Calculated properties

B2GP-PLYP-D3(BJ)//ωB97X-D3(BJ) predicts that the gas-phase dissociative ionization e⁻ + SiMe2(OEt)2 → SiMe(OEt)2 + CH3⁺ + 2 e⁻ (remark: not checked against measurements) has a thermochemical threshold energy at 0 K of 13.74 eV.
ωB97M-V//ωB97X-D3(BJ) predicts that the gas-phase dissociative electron attachment e⁻ + RuCp(SiH3)(CO)2 → RuCp(CO)2 + SiH3⁻ (remark: not checked against measurements) has a thermochemical threshold energy at 0 K of 1.70 eV.
CCSD(T)//ωB97X-D3(BJ) gives the gas-phase dissociative electron attachment e⁻ + SiF3(NMe2) → SiF2(NMe2) + F⁻ (remark: not checked against measurements) a thermochemical threshold energy at 0 K of 3.70 eV.
B2GP-PLYP-D3(BJ)//ωB97X-D3(BJ) predicts that the gas-phase dissociative electron attachment e⁻ + Mo(NtBu)Me2 → MoMe2 + NtBu⁻ (remark: not checked against measurements) has a thermochemical threshold energy at 0 K of 4.56 eV.
ωB97M-V//ωB97X-D3(BJ) gives the gas-phase dissociative ionization e⁻ + Rh(CO)(PF3) → Rh(PF3) + CO⁺ + 2 e⁻ (remark: not checked against measurements) a thermochemical threshold energy at 0 K of 15.43 eV.
PBE0-D3(BJ)//ωB97X-D3(BJ) gives the gas-phase dissociative electron attachment e⁻ + CClBr2I → CClBr2 + I⁻ (remark: not checked against measurements) a thermochemical threshold energy at 0 K of -1.42 eV.
B2GP-PLYP-D3(BJ)//ωB97X-D3(BJ) predicts that the gas-phase dissociative electron attachment e⁻ + GeCl3(Me-amd) → GeCl2(Me-amd)⁻ (rearranged) + Cl (Me-amd: N,N'-dimethylacetamidinato) (remark: not checked against measurements) has a thermochemical threshold energy at 0 K of 0.78 eV.
CCSD(T)//ωB97X-D3(BJ) gives the gas-phase dissociative electron attachment e⁻ + ZnMe(NHMe) → ZnMe⁻ + NHMe (remark: not checked against measurements) a thermochemical threshold energy at 0 K of 2.57 eV.